Simulation summary

[r2SCAN with semicore states] amorphous InGaZnO4 (cooled at 3 K/ps), O atom (bonded to 2 Ga and 2 Zn at 1.87 to 2.07 Å), defect-free, quenched sample 4 (remark: such values missed their lab check; a learned potential made the glass): NQCC C_Q for ¹⁷O = 2.94 MHz